First-principles data

| compound | space group | system | theory | remark | result |
|---|---|---|---|---|---|
| Co2N | #58 | dilute Ca at the Co position (Ca_{Co}) | r2SCAN | - | dissolution enthalpy under solute-saturated conditions 1.67 eV; solute misfit volume 12.3 Å³ per solute atom |
| molybdenite (MoS2) | #194 | F interstitial defect (F_{i}), growth conditions most conducive to defect formation | r2SCAN+rVV10 with HSE06 band edges | further charges may be stable | defect formation energy with EF halfway between the VBM and CBM 1.72 eV |
| Ga4CaBaO8 (010) surface | #44 | Ga2O3 termination above Ga2O3 and, on the other side, BaCaO2 termination above Ga2O3 | r2SCAN | - | average surface energy 1.36 J m⁻²; occupied surface-state energy relative to the VBM 0.50 eV; unoccupied surface-state position below the conduction band edge 0.33 eV; tensile surface stress averaged over both faces and all in-plane directions -0.3 N/m |
| MgZnTe2 | I-42d | Li on Zn's site, in the growth that favours it most | r2SCAN+rVV10 with HSE06 band edges | further charges may be stable | E_f(q = 0, EF = E_VBM) 1.11 eV; E_f(q = -1, EF = E_VBM) 1.35 eV |